r²SCAN shifted to the HSE06 gap gives tetragonal LiTlF₄ [No. 88] an onset of direct absorption at 1 per μm of 4.96 eV, a calculated onset above band gap of 0.21 eV, an onset of direct absorption at 10 per μm of 5.39 eV, a direct absorption at 589 nm of 0.00 per μm and an efficiency of an ideal solar cell 0.5 μm thick by direct absorption of 0.0 %.
r²SCAN shifted to the HSE06 gap gives monoclinic Tc(SeO₃)₂ [No. 14] an onset of direct absorption at 1 per μm of 3.19 eV, a calculated onset above band gap of 0.15 eV, an onset of direct absorption at 10 per μm of 3.74 eV, a direct absorption at 589 nm of 0.00 per μm and an efficiency of an ideal solar cell 0.5 μm thick by direct absorption of 2.9 %.
r²SCAN shifted to the HSE06 gap predicts that orthorhombic BaPdO₂ [No. 63] has an onset of direct absorption at 1 per μm of 3.90 eV, a calculated onset above band gap of 0.49 eV, an onset of direct absorption at 10 per μm of 4.09 eV, a direct absorption at 589 nm of 0.00 per μm and an efficiency of an ideal solar cell 0.5 μm thick by direct absorption of 0.1 %.
r²SCAN shifted to the HSE06 gap predicts that monoclinic TlPbO(AsO₄) [No. 15] has an onset of direct absorption at 1 per μm of 3.77 eV, a calculated onset above band gap of 0.11 eV, an onset of direct absorption at 10 per μm of 4.07 eV, a direct absorption at 589 nm of 0.00 per μm and an efficiency of an ideal solar cell 0.5 μm thick by direct absorption of 0.3 %.
r²SCAN shifted to the HSE06 gap gives tetragonal KLiS [No. 129] an onset of direct absorption at 1 per μm of 4.23 eV, a calculated onset above band gap of 0.06 eV, an onset of direct absorption at 10 per μm of 4.87 eV, a direct absorption at 589 nm of 0.00 per μm and an efficiency of an ideal solar cell 0.5 μm thick by direct absorption of 0.0 %.
r²SCAN+rVV10 shifted to the HSE06 gap predicts that triclinic C₈H₂₀Ga₂O₂ [No. 2] has an onset of direct absorption at 1 per μm of 6.03 eV, a calculated onset above band gap of 0.14 eV, an onset of direct absorption at 10 per μm of 6.63 eV, a direct absorption at 589 nm of 0.00 per μm and an efficiency of an ideal solar cell 0.5 μm thick by direct absorption of 0.0 %.
r²SCAN+rVV10 shifted to the HSE06 gap gives monoclinic RaBi₂O₄ [No. 12] an onset of direct absorption at 1 per μm of 3.88 eV, a calculated onset above band gap of 0.19 eV, an onset of direct absorption at 10 per μm of 4.18 eV, a direct absorption at 589 nm of 0.00 per μm and an efficiency of an ideal solar cell 0.5 μm thick by direct absorption of 0.3 %.
r²SCAN+U shifted to the HSE06 gap predicts that monoclinic PbFeF₅ [No. 15] has an onset of direct absorption at 1 per μm of 3.95 eV, a calculated onset above band gap of 0.03 eV, an onset of direct absorption at 10 per μm of 5.32 eV, a direct absorption at 589 nm of 0.00 per μm and an efficiency of an ideal solar cell 0.5 μm thick by direct absorption of 0.0 %.
r²SCAN shifted to the HSE06 gap gives monoclinic Na₃Sc(PO₄)₂ [No. 12] an onset of direct absorption at 1 per μm of 6.58 eV, a calculated onset above band gap of 0.25 eV, an onset of direct absorption at 10 per μm of 6.97 eV, a direct absorption at 589 nm of 0.00 per μm and an efficiency of an ideal solar cell 0.5 μm thick by direct absorption of 0.0 %.
r²SCAN shifted to the HSE06 gap gives Gd2Mo3O12 [Pba2] an onset of direct absorption at 1 per μm of 5.23 eV, a calculated onset above band gap of 0.14 eV, an onset of direct absorption at 10 per μm of 5.56 eV, a direct absorption at 589 nm of 0.00 per μm and an efficiency of an ideal solar cell 0.5 μm thick by direct absorption of 0.0 %.
r²SCAN shifted to the HSE06 gap gives Cs2MgGeO4 [Pc] an onset of direct absorption at 1 per μm of 6.09 eV, a calculated onset above band gap of 0.66 eV, an onset of direct absorption at 10 per μm of 6.75 eV, a direct absorption at 589 nm of 0.00 per μm and an efficiency of an ideal solar cell 0.5 μm thick by direct absorption of 0.0 %.
r²SCAN+rVV10 shifted to the HSE06 gap gives Na2In2GeS6 [Cc] an onset of direct absorption at 1 per μm of 3.56 eV, a calculated onset above band gap of 0.17 eV, an onset of direct absorption at 10 per μm of 4.19 eV, a direct absorption at 589 nm of 0.00 per μm and an efficiency of an ideal solar cell 0.5 μm thick by direct absorption of 1.0 %.
r²SCAN shifted to the HSE06 gap gives trigonal CsTaTeO₆ [No. 149] an onset of direct absorption at 1 per μm of 4.69 eV, a calculated onset above band gap of 0.84 eV, an onset of direct absorption at 10 per μm of 5.26 eV, a direct absorption at 589 nm of 0.00 per μm and an efficiency of an ideal solar cell 0.5 μm thick by direct absorption of 0.0 %.
r²SCAN shifted to the HSE06 gap gives monoclinic KNaZnH₄ [No. 11] an onset of direct absorption at 1 per μm of 5.48 eV, a calculated onset above band gap of 0.26 eV, an onset of direct absorption at 10 per μm of 5.73 eV, a direct absorption at 589 nm of 0.00 per μm and an efficiency of an ideal solar cell 0.5 μm thick by direct absorption of 0.0 %.
r²SCAN+rVV10 shifted to the HSE06 gap gives monoclinic SrAs₂O₄ [No. 12] an onset of direct absorption at 1 per μm of 5.01 eV, a calculated onset above band gap of 0.06 eV, an onset of direct absorption at 10 per μm of 5.05 eV, a direct absorption at 589 nm of 0.00 per μm and an efficiency of an ideal solar cell 0.5 μm thick by direct absorption of 0.0 %.
r²SCAN shifted to the HSE06 gap predicts that orthorhombic SrAgAsO₄ [No. 63] has an onset of direct absorption at 1 per μm of 4.27 eV, a calculated onset above band gap of 1.15 eV, an onset of direct absorption at 10 per μm of 5.33 eV, a direct absorption at 589 nm of 0.00 per μm and an efficiency of an ideal solar cell 0.5 μm thick by direct absorption of 0.0 %.
r²SCAN+rVV10 shifted to the HSE06 gap predicts that monoclinic CsK₂InCl₄ [No. 10] has an onset of direct absorption at 1 per μm of 4.41 eV, a calculated onset above band gap of 0.15 eV, an onset of direct absorption at 10 per μm of 4.59 eV, a direct absorption at 589 nm of 0.00 per μm and an efficiency of an ideal solar cell 0.5 μm thick by direct absorption of 0.0 %.
r²SCAN shifted to the HSE06 gap gives BaPdO3 [P63mc] an onset of direct absorption at 1 per μm of 3.85 eV, a calculated onset above band gap of 0.52 eV, an onset of direct absorption at 10 per μm of 4.09 eV, a direct absorption at 589 nm of 0.00 per μm and an efficiency of an ideal solar cell 0.5 μm thick by direct absorption of 0.3 %.
r²SCAN shifted to the HSE06 gap predicts that tetragonal RbTlUO₄ [No. 107] has an onset of direct absorption at 1 per μm of 4.20 eV, a calculated onset above band gap of 0.47 eV, an onset of direct absorption at 10 per μm of 4.65 eV, a direct absorption at 589 nm of 0.00 per μm and an efficiency of an ideal solar cell 0.5 μm thick by direct absorption of 0.0 %.
r²SCAN shifted to the HSE06 gap predicts that monoclinic Bi₂(AsO₅)(OH) [No. 8] has an onset of direct absorption at 1 per μm of 4.56 eV, a calculated onset above band gap of 1.13 eV, an onset of direct absorption at 10 per μm of 4.99 eV, a direct absorption at 589 nm of 0.00 per μm and an efficiency of an ideal solar cell 0.5 μm thick by direct absorption of 0.0 %.
r²SCAN shifted to the HSE06 gap predicts that orthorhombic Y₃CmV₄O₁₆ [No. 21] has an onset of direct absorption at 1 per μm of 4.49 eV, a calculated onset above band gap of 0.35 eV, an onset of direct absorption at 10 per μm of 5.10 eV, a direct absorption at 589 nm of 0.00 per μm and an efficiency of an ideal solar cell 0.5 μm thick by direct absorption of 0.0 %.
r²SCAN shifted to the HSE06 gap predicts that FrNa2Be6(BO3)5 [C2] has an onset of direct absorption at 1 per μm of 6.80 eV, a calculated onset above band gap of 0.70 eV, an onset of direct absorption at 10 per μm of 8.23 eV, a direct absorption at 589 nm of 0.00 per μm and an efficiency of an ideal solar cell 0.5 μm thick by direct absorption of 0.0 %.
r²SCAN shifted to the HSE06 gap gives Bi2Ti3(PO4)6 [R3] an onset of direct absorption at 1 per μm of 4.12 eV, a calculated onset above band gap of 0.02 eV, an onset of direct absorption at 10 per μm of 4.45 eV, a direct absorption at 589 nm of 0.00 per μm and an efficiency of an ideal solar cell 0.5 μm thick by direct absorption of 0.0 %.
r²SCAN shifted to the HSE06 gap predicts that orthorhombic Gd₅Lu₃O₁₂ [No. 24] has an onset of direct absorption at 1 per μm of 5.12 eV, a calculated onset above band gap of 0.08 eV, an onset of direct absorption at 10 per μm of 6.02 eV, a direct absorption at 589 nm of 0.00 per μm and an efficiency of an ideal solar cell 0.5 μm thick by direct absorption of 0.0 %.